DFT results

According to LAK on r²SCAN geometries, P42/mnm SnO$_{2}$ containing 8.6×10²⁰ W atoms/cm³ in place of 3.12% of the Sn atoms (neutral dopants in a periodic supercell, undoped r2SCAN lattice parameters, without SOC) (remark: not checked against measurements) has a mean energy of the second-lowest majority-spin W d level in the conduction band (above the valence band edge) of 3.29 eV, a bottom of the second-lowest majority-spin W d level in the conduction band (above the valence band edge) of 3.28 eV, a top of the second-lowest majority-spin W d level in the conduction band (above the valence band edge) of 3.31 eV, a filling of the second-lowest majority-spin W d level in the conduction band of 3 % and a share on W of the second-lowest majority-spin W d level in the conduction band of 69 %.